breaking of the silicon–silicon bond in SiH₃-SiH₃ (a molecular model of silicon) by the OH⁻ ion in water, microsolvated by 6 extra waters, 1 mol/L etchant, associative route by PBE0-D3(BJ)/SMD//B3LYP-D4 (remark: this method missed its lab check) → Δ‡G at 25 °C (greatest increase from the reactants or any preceding local minimum) 49.3 kJ mol⁻¹, log10 of the per-bond transition state theory rate in s⁻¹ at 25 °C in 1 M etchant 4.2
c-BN, complex of a C substitutional on B and a C substitutional on B (CB–CB), charge -1, spin 1/2, about C1 symmetry, nucleus: B with 4 N at 1.47 to 1.58 Å, 2.86 Å from the atom with the most spin by HSE06 (remark: this charge is never the stable one; in a test radical the isotropic part was over 25% off the all-electron value) → ¹¹B isotropic HFCC -8.95 MHz, b(¹¹B) (A∥ = a + 2b) 1.57 MHz
zircon (ZrSiO₄), complex of a F substitutional on O and an Al substitutional on Si (FO–AlSi), ground-state configuration in each charge state by HSEsol (remark: not checked against measurements) → P_min (q = 0), lowest principal value of the elastic dipole tensor P_ij (P > 0 for expansion) 2.1 eV, intermediate eigenvalue of the elastic dipole tensor in charge state 0 (positive for lattice expansion) 6.3 eV, largest principal value of the elastic dipole tensor in charge state 0 (positive for lattice expansion) 11.7 eV
α-cristobalite SiO₂(101) with a single-silanol density of 4.9 nm⁻², reaction Al-O-H* + SiCl4 → Al-O-SiCl3* + HCl (next cycle's ligand exchange; following O-H* + AlMe3 → O-AlMe2* + CH4 and then O-AlMe2* + H2O → O-AlMe(OH)* + CH4 and then O-AlMe(OH)* + H2O → O-Al(OH)2* + CH4; the grafted Al is bonded to one O and one OH of the surface), simulation cell of area 1.63 nm² by r²SCAN+rVV10 (remark: this method missed its lab check on barriers; a barrierless path may exist; the starting surface has a lower form) → energy barrier relative to the adsorbed reactants 0.31 eV, E_TS relative to the separated reactants -0.19 eV, reverse activation energy relative to the adsorbed products 0.90 eV, overall activation energy (maximum energy increase from any state to any later state, including desorption) 0.31 eV
amorphous gallium-zinc oxide (1:2 Ga:Zn), metal atom (of those within 4 Å) whose 1s level changes most at an O vacancy (charge +2) by LAK ΔSCF on r²SCAN geometries (remark: not checked against measurements; a learned potential made the glass; some sites include a lasting rearrangement of the glass) → 1σ spread of the Ga 2p core-level binding-energy shift over 6 sites where that atom is Ga 0.45 eV
RhO(MeCp) adsorbed on Rh(100) by RPBE//rev-vdW-DF2 (remark: the same calculation in rev-vdW-DF2 missed its lab check; a bond is so stretched that an adsorbate may be little more than its pieces) → formation energy ΔE_f with respect to solid rhodium and gaseous CH₄, H₂O and H₂ 7.63 eV
CH3OH adsorbed on Mo(321) precovered with 3.0 (CH3)3CN per nm², 1.67 nm² cell by optB88-vdW//rev-vdW-DF2 (remark: the same calculation in rev-vdW-DF2 missed its lab check on clean surfaces; the layer has a lower arrangement that the search missed; the search may have missed a lower arrangement of the layer; the clean surface's cell may differ in width) → ΔΔE_ads vs. clean surface (positive = weaker binding) 0.10 eV
cubic SiC (F4̄3m), stretched equally in all directions within (111), thickness unconstrained by r2SCAN → energy relative to the unstrained crystal at 12% in-plane biaxial strain 427.9 meV atom⁻¹, energy relative to the unstrained crystal at 14% in-plane biaxial strain 553.7 meV atom⁻¹, energy relative to the unstrained crystal at 16% in-plane biaxial strain 687.4 meV atom⁻¹, energy relative to the unstrained crystal at 18% in-plane biaxial strain 826.7 meV atom⁻¹, energy relative to the unstrained crystal at 20% in-plane biaxial strain 969.7 meV atom⁻¹, energy relative to the unstrained crystal at 22% in-plane biaxial strain 1114.9 meV atom⁻¹
reaction Ru(CH3)Cp(CO)2* → Ru(CH3)Cp(CO)* + CO* on Ru(0001) precovered with 6.3 CH3 per nm², A = 1.59 nm² by harmonic transition-state theory on r²SCAN+rVV10//rev-vdW-DF2 (remark: the same calculation in rev-vdW-DF2 missed its lab check on clean surfaces' barriers; the layer rearranges into a higher form than its reference, and a lower one may exist; the search may have missed a lower arrangement of the layer; any barrier to entering the layer is left out; may be too fast, as any rise to the separated fragments isn't counted) → log₁₀ of the reaction probability per gas-surface collision at 300 °C, without blocking by the layer 0.0
Pca2₁ HfO₂ with Y on 6.25% and Ta on 6.25% of the cation sites, uniform switching through the tetragonal structure, (001) film, ε_biax = +2%, one quasirandom Hf₂₈Y₂Ta₂O₆₄ cell by r2SCAN (remark: not checked against measurements; the tetragonal structure is no minimum here, so the path may pass by others) → energy of the polarization-reversed state with respect to the starting state, for a fixed dopant arrangement -3.7 meV per formula unit, spontaneous polarisation along c, taken as half the switched charge 42.4 μC/cm²
amorphous indium-gallium oxide (2:1 In:Ga), O atom (bonded to 3 In and 1 Ga; 3.38 Å from the defect) at an O vacancy holding one H (charge +1; as H on metal; the missing O was bonded to 4 In; nearest metals In at 2.2 Å, In at 2.2 Å, In at 2.4 Å, In at 2.6 Å and In at 3.6 Å) by LAK on r²SCAN geometries (remark: such values missed their lab check; a learned potential made the glass) → electric quadrupole coupling constant C_Q of the O-17 nucleus -1.59 MHz
CH₂NH* → CH₂* + NH* on D0₂₃ ZrAl₃(110) (Al-terminated) by harmonic transition-state theory on optB88-vdW//rev-vdW-DF2 (remark: the same calculation in rev-vdW-DF2 missed its lab check on barriers) → log10 k_fwd (s⁻¹) at 200 °C 3.8, log10 k_fwd (s⁻¹) at 300 °C 5.5, log10 k_fwd (s⁻¹) at 400 °C 6.8, lg(k_rev/s⁻¹) at 300 °C, site-normalised, unit coverages -7.6, common logarithm of the reaction probability per molecule striking the surface from the gas at 300 °C 0.0
the reaction SiH2I2* → SiH2I* + I* on Si-terminated NbSi2(10-12) precovered with 7.8 CH3O per nm², 1.53 nm² cell by harmonic transition-state theory on rev-vdW-DF2 (remark: this method missed its lab check on clean surfaces' barriers; the surface itself rearranges; it may split as it lands; the saddle has no imaginary mode on a rigid slab; the layer rearranges into a higher form than its reference, and a lower one may exist) → log10 k_fwd (s⁻¹) at 200 °C -19.2, log10 k_fwd (s⁻¹) at 300 °C -13.9, log10 k_fwd (s⁻¹) at 400 °C -10.2
Pca2₁ ZrO₂ with Y on 9.38% and V on 9.38% of the cation sites, zero stress, single Zr₂₆Y₃V₃O₆₄ SQS, homogeneous polarization switching via Pbcm, O ions crossing the cation planes by LDA (remark: not checked against measurements; the polar phase is strongly distorted) → energy barrier to polarisation reversal, ΔE_b 87.7 meV per formula unit, energy of the polarization-reversed state with respect to the starting state, for a fixed dopant arrangement 11.5 meV per formula unit, spontaneous polarisation along c, taken as half the switched charge 78.1 μC/cm²
polar Pca2₁ HfO₂ containing Sr on 6.25% of cation sites together with compensating O-site vacancies on 3.12% of O sites, uniform switching through the tetragonal structure, (001) film, ε_biax = +2%, one quasirandom Hf₃₀Sr₂O₆₂ cell by HSE06 on r²SCAN+rVV10 geometries (remark: not checked against measurements; the tetragonal structure is distorted; the reversed state isn't stable) → barrier to the t-phase 26.4 meV per formula unit
zinc-blende SiGe (F4̄3m), complex of the H interstitial and a C substitutional on Si (Hᵢ–C_Si), atomically ordered alloy, net magnetization 1 μB/cell (q = 0), 0 μB/cell (q = -1), metastable structure at q = -1 by HSE06 (remark: the same atoms are lower as another defect) → configuration-coordinate difference ΔQ between the q = 0 and q = -1 equilibrium geometries 2.81 amu^½ Å, maximum displacement of any atom between the q = 0 and q = -1 geometries 0.26 Å
In-substituted rutile TiO₂ with interstitial lithium (16-f.u. supercell, 1 In_Ti, 1 Li_i), lowest-energy arrangement identified, zero stress, space group P1, ideal rutile cell setting with a ≤ b by r²SCAN+rVV10 (remark: not checked against measurements; the rutile cell can't hold a distortion that may lower it; undoped rutile TiO2 comes out much too soft; includes local shifts around the defects) → mean Ti polar displacement ⟨u_a⟩ 0.013 Å, site-averaged Ti polar displacement δ_b 0.023 Å, average Ti polar off-centering along c 0.016 Å, polarization estimated from nominal ionic charges 5.1 μC/cm²
Si3N4 on the polar faces of GaN, Si atom (bonded to 4 N at 1.70 to 1.89 Å; 2.8 Å from the defect's centre; 2.2 Å into the amorphous Si3N4 from the interface at the Ga face (0001) of GaN) at an N dangling bond (backed by two Si) (charge 0; spin moment 1 μB; 3.3 Å into the amorphous Si3N4 from the interface at the Ga face (0001) of GaN) in a stack by HSE06 ΔSCF (remark: atoms' shifts narrowly missed their lab check; one small model of the interface; the mean of any spin-split line; the frozen core made Si's shifts 12% too large in test molecules) → Si 2p chemical shift from the average binding energy in the bulk-like region of the amorphous Si₃N₄ in the absence of the defect 0.21 eV
H interstitial near the amorphous Al₂O₃/bixbyite In₂O₃(001) interface, 2.6 Å into the bixbyite In2O3 from interface 2, bonded to 1 O at charge +1, bonded to 1 Al + 1 In at charge -1 by HISS (remark: one site in one model; shallow levels aren't counted) → energetically favored defect charge across the full bandgap of bixbyite In₂O₃ 1 e
*Ir(CH₂CHCH₂)(CO)₃ → *Ir(CH₂CCH₂)(CO)₃ + *H on Ir(111) predosed with oxygen to 7.4 atoms nm⁻², A = 1.61 nm² by r²SCAN+rVV10//rev-vdW-DF2 (remark: the same calculation in rev-vdW-DF2 missed its lab check on clean surfaces' barriers; a ligand is bound by another atom than usual; an adsorbed state may be short-lived; the barrier may be far too high, as the path may not begin at the reactant's lowest pose) → forward activation barrier from the adsorbed reactant 0.74 eV
ligand-exchange pathway from InF₃ + TiCl₄ to InClF₂ + TiCl₃F in the gas phase by ωB97M-V//ωB97X-D3(BJ) (remark: not checked against measurements) → molar reaction enthalpy Δ_rH at T = 298 K -88.3 kJ mol⁻¹, reaction Gibbs energy Δ_rG at 100 °C and 1 bar -95.6 kJ mol⁻¹, reaction Gibbs energy Δ_rG at 200 °C and 1 bar -97.6 kJ mol⁻¹, reaction Gibbs energy Δ_rG at 300 °C and 1 bar -99.6 kJ mol⁻¹, reaction Gibbs energy Δ_rG at 400 °C and 1 bar -101.6 kJ mol⁻¹
amorphous Ga-Zn oxide (Ga:Zn = 5:1), O atom (neighbours Ga at 1.82 Å (which has 4 O), Ga at 1.91 Å (4 O), Ga at 2.06 Å (6 O); 2.67 Å from the defect) at an O vacancy (charge 0; the missing O was bonded to 3 Ga; nearest metals Ga at 1.6 Å, Ga at 1.6 Å, Ga at 2.3 Å, Ga at 3.3 Å and Ga at 3.7 Å) by LAK with a full core hole on r²SCAN geometries (remark: such values missed their lab check; a learned potential made the glass) → ΔE_onset (O K-edge XAS, relative to the same atom without the defect) -0.27 eV, O K-edge XAS spectral centroid relative to that of the same atom in the absence of the defect -0.02 eV
cubic Ag (Fm3̄m), S substituting for Ag at the (111) coherent twin boundary, referenced to the corresponding site in the bulk crystal by PBEsol on rescaled r²SCAN geometries (VASP) (remark: not checked against measurements) → E_seg (hexagonal stacking, 0.0 Å from the fault midplane) -0.040 eV, site energy at 2.4 Å from the fault center (cubic stacking) -0.040 eV
adsorbate-free MgO(100), ordered monolayer of the alcohol C8H18O (R-OH → RO* + H*, R = octyl, H* on a surface anion), packing density 4.55 molecules/nm², 2 per supercell by rev-vdW-DF2 (remark: protons moved, so the layer isn't quite the equation's product) → N_gauche in the tails 0 per cell, average number of bonds formed with the substrate 1 per molecule, mean O_ads–Mg_surf bond length 2.08 Å
reaction Cu(Cp)* → Cu(cyclo[CCHCHCHCH])* + H* on Al/Cu-terminated η2-CuAl(001) (axes b < c < a) by harmonic transition-state theory on r²SCAN+rVV10//rev-vdW-DF2 (remark: the same calculation in rev-vdW-DF2 missed its lab check on barriers) → log10 k_fwd (s⁻¹) at 200 °C -1.9, log10 k_fwd (s⁻¹) at 300 °C 0.5, log10 k_fwd (s⁻¹) at 400 °C 2.2, lg(k_rev/s⁻¹) at 300 °C, site-normalised, unit coverages 2.3
a 4-atom Zn cluster on bare RuAl(110), lowest form found, unreacted with the surface by PBEsol (remark: the same calculation in r2SCAN+rVV10 missed its lab check; a larger cell may hold a lower, longer shape) → energy gain per atom on clustering of isolated adatoms (positive if clustering is favourable) 0.07 eV, energy cost of splitting off one atom as an isolated adatom -0.19 eV, E_f/atom, referenced to the bulk metal -0.43 eV, mean adsorption energy per atom relative to free atoms (positive = exothermic) 2.01 eV, E_frag (2 + 2 atoms, fragments adsorbed) -0.15 eV
fluorine-terminated m-ZrO₂(1̄11) with a F surface density of 18.0 nm⁻², reaction Zr* + 4 F* + SiH4(g) → Zr vacancy + ZrHF3(g) + SiH3F(g) at a top Zr atom (originally bonded to 6 F; already out on the surface, 6.4 Å from its lattice site), restructured surface, 1.33 nm² supercell by r²SCAN+rVV10 (remark: this method missed its lab check on which materials etch; the surface has many rebuilt forms, and lower ones may exist; the surface is metastable, as it has a lower form) → overall reaction energy per atom removed 3.62 eV
bare Cu(100), ordered monolayer of the alkyne C8H6 (R-C≡CH → RCC* + ½ H2, R = phenyl), 3.94 molecules per nm², 2 per cell by optB88-vdW on rev-vdW-DF2 geometries (remark: not checked against measurements; noisy by about 0.05 eV) → work function of the bare surface 4.86 eV
bare bixbyite In2O3(111), band of the Hf-Cl stretch of Cl bonded to Hf (the lower in wavenumber of 2 such; one mode per cell) at the reacting site after the step HfCl4 → HfCl3* + Cl*, 1.8 nm² cell by rev-vdW-DF2 (remark: the product may have lower forms) → average bond length for the stretching mode 2.367 Å
single N-for-O substitution in an amorphous oxide with cation composition In:Ga:Zn = 2:1:3, substituting an O whose pristine bonds were Ga 1.86 Å, Zn 1.95 Å, Ga 1.95 Å by r2SCAN (remark: a learned potential made the glass; not checked against measurements, and a related check on crystals missed; a single hole may be bound too weakly; one site in one model) → (0/+) CTL below the CBM 0.11 eV, (0/+) CTL above the VBM 1.01 eV
wurtzite GaN, complex of a P substitutional on N and a Be substitutional on Ga (PN–BeGa), spin-1/2 center with charge 0, near-Cs symmetry by r²SCAN on HSE06 geometries → net spin magnetization summed over all Be sites 0.06 electrons, net spin magnetization summed over all Ga sites 0.05 electrons, net spin magnetization summed over all N sites 0.47 electrons, net spin magnetization summed over all P sites 0.43 electrons
diamond cubic Si (Fd-3m), S on Si's site next to Se on Si's site, net spin 1 μB at charge +1 and 0 μB at charge 0 by HISS (remark: depends on the cell's size; such values missed their lab check) → photoluminescence linewidth at 0 K for recombination of a conduction-band electron with the defect in charge state +1 0.04 eV, PL band width W(0 K) for hole capture by the 0 state 0.04 eV